{"formula": "tetragonal Y2IrIn8", "sg": "P4/mmm", "xc": "DFT-r2SCAN", "4d-projected electron count per Y site in the occupied bands": 2.4, "band center ε_4d − EF of occupied Y states [eV]": -2.36, "5d-projected electron count per Ir site in the occupied bands": 8.2, "band center ε_5d − EF of occupied Ir states [eV]": -2.77, "5s-projected electron count per In site in the occupied bands": 1.1, "band center ε_5s − EF of occupied In states [eV]": -5.85}
{"formula": "monoclinic RhGa6", "sg": "C2/c", "xc": "DFT-r2SCAN", "mean atoms-in-molecules (AIM) charge on Rh [e]": -0.94, "mean atoms-in-molecules (AIM) charge on Ga [e]": 0.16}
{"formula": "Ca2Pd7GaP3", "sg": "I-4m2", "xc": "DFT-r2SCAN", "incompressibility [GPa]": 129}
{"formula": "La2Ir4CuSn3", "sg": "P-4m2", "case": "119Sn Mössbauer spectrum", "xc": "DFT-r2SCAN", "mean IS (vs. CaSnO3 or SnO2) [mm/s]": 1.54}
{"formula": "monoclinic Sc8Zr4In", "sg": "C2/m", "xc": "DFT-r2SCAN", "saturation magnetic polarisation Js [T]": 0.027, "Fermi-level spin polarization [%]": 4}
{"formula": "triclinic NaBrCl3", "sg": "P1", "xc": "r2SCAN+rVV10", "volume [Å³/atom]": 27.5}
{"formula": "tetragonal BaAu6Si2", "sg": "P4/mmm", "xc": "DFT-r2SCAN", "Im ε_inter at ħω = 0.5 eV": 35, "Im ε_inter at ħω = 0.75 eV": 27, "Im ε_inter at ħω = 1 eV": 41, "Im ε_inter at ħω = 1.25 eV": 36, "Im ε_inter at ħω = 1.5 eV": 26, "Im ε_inter at ħω = 2 eV": 19}
{"formula": "monoclinic HfMoO4", "sg": "C2/m", "xc": "r2SCAN+U shifted to the HSE06 gap", "refractive index n at 10° from [100] (λ = 589 nm)": 2.25, "n (λ = 589 nm, E at 29° to b)": 2.33, "n (λ = 589 nm, E at 31° to c)": 2.55}
{"formula": "rhombohedral Ba2CePoO6", "sg": "R-3", "xc": "r2SCAN shifted to the HSE06 gap+SOC", "absorption threshold for vertical transitions at α = 1 μm⁻¹ [eV]": 3.06, "calculated E_onset − Eg [eV]": 0.36, "absorption threshold for vertical transitions at α = 10 μm⁻¹ [eV]": 3.22, "coefficient of direct absorption for 589 nm light [per μm]": 0.00, "limiting efficiency of a 0.5-micrometre-thick solar cell based on the direct absorption spectrum [%]": 4.3}
{"formula": "cubic Fe7Ni", "sg": "Im-3m", "xc": "DFT-r2SCAN", "incompressibility [GPa]": 193}
{"formula": "rhombohedral CaCdSbI", "sg": "R-3m", "xc": "r2SCAN+rVV10", "volume [Å³/atom]": 33.3}
{"formula": "triclinic LaAu5S4", "sg": "P-1", "xc": "r2SCAN+SOC", "valence-band spin splitting [meV]": 0.00, "spin-splitting parameter α of the valence band [eV Å]": 0.00, "conduction-band spin splitting Δc [meV]": 0.00, "spin-splitting coefficient αCB [eV Å]": 0.00}
{"formula": "Ti2Fe3Al", "sg": "P4/mmm", "xc": "DFT-r2SCAN", "magnitude of CQ(Al) [MHz]": 3.77, "highest-frequency Al NQR line [MHz]": 1.13}
{"formula": "orthorhombic CePd2Sn3", "sg": "Pbcm", "xc": "DFT-r2SCAN", "N(EF) [per eV per atom]": 0.41}
{"formula": "MgV2O2F6", "sg": "C2", "xc": "r2SCAN+U", "average vanadium spin moment with its induced spin polarisation included [μ_B]": 1}
{"formula": "monoclinic La4AsSeS2", "sg": "P2/m", "xc": "r2SCAN+rVV10", "spectral width of the hyperbolic regime [eV]": 0.00, "average imaginary part of the interband relative permittivity (800–2500 nm)": 7.3}
{"formula": "orthorhombic LaNi4Ir", "sg": "Cmmm", "xc": "DFT-r2SCAN", "5d-projected electron count per La site in the occupied bands": 2.4, "band center ε_5d − EF of occupied La states [eV]": -2.95, "4f-projected electron count per La site in the occupied bands": 0.3, "band center ε_4f − EF of occupied La states [eV]": -1.85, "3d-projected electron count per Ni site in the occupied bands": 8.8, "band center ε_3d − EF of occupied Ni states [eV]": -1.87}
{"formula": "Cu5P", "sg": "C2/m", "xc": "DFT-r2SCAN", "volume-normalised absorption cross-section of a small spherical particle in water over 400–700 nm [μm²/μm³]": 17, "volume-normalised absorption cross-section of a small spherical particle in water over 700–1350 nm [μm²/μm³]": 4.0}
{"formula": "K2Pt(H2O2)(CN)4", "sg": "C2/c", "xc": "r2SCAN shifted to the HSE06 gap", "refractive index nb at 589 nm": 1.82, "refractive index at 589 nm normal to the bc plane": 1.82, "index of refraction along c at a wavelength of 589 nm": 2.28}
{"formula": "monoclinic Y6Se5", "sg": "C2/m", "xc": "r2SCAN+rVV10", "(ρλ)_max (worst transport axis) [×10⁻¹⁶ Ω m²]": 29.9}
{"formula": "AlVO4", "sg": "Cmcm", "xc": "DFT-r2SCAN", "single-crystal elastic constant C11 [GPa]": 313, "single-crystal elastic constant C12 [GPa]": 109, "single-crystal elastic constant C13 [GPa]": 59.0, "single-crystal elastic constant C22 [GPa]": 182, "single-crystal elastic constant C23 [GPa]": 52.9, "single-crystal elastic constant C33 [GPa]": 203}
{"formula": "monoclinic NaMgAuTe2", "sg": "P2/c", "xc": "r2SCAN+rVV10", "magnitude of CQ(Mg) [MHz]": 6.98, "highest-frequency Mg NQR line [MHz]": 2.02, "Te-site Vzz [×10²¹ V/m²]": 30.4, "η of the EFG at Te": 0.01}
{"formula": "Ti5C4N", "sg": "Immm", "xc": "DFT-r2SCAN", "single-crystal elastic constant C44 [GPa]": 212, "single-crystal elastic constant C55 [GPa]": 204, "single-crystal elastic constant C66 [GPa]": 210}
{"formula": "Ba3Fe3Se7", "sg": "P63mc", "xc": "DFT-r2SCAN", "remark": "With all its spins parallel, the crystal lies 246 meV per spin above this order in r2SCAN+rVV10, which is far more than in the model. So its spins don't follow the model, and none of these values can be relied on", "TCW [K]": -516}